crystal  case  functional  remark  Bader charge of F (with the core hole, counting its charge) [e]  adsorbate's gain of Bader electrons with the core hole (which overstates the charge transfer)
HfO2 (amorphous, 6.7 surface F per nm²)  F atom (bonded to Xe) of intact adsorbed XeF2, coverage = 0.84/nm2  r2SCAN on r2SCAN+rVV10 geometries  one small patch, and a learned potential made the glass; the surface is metastable, as it has a lower form; at best metastable, as a reacted form is lower; less sure, as electrons probably drifted into a level that the hole pulls down  0.03  0.57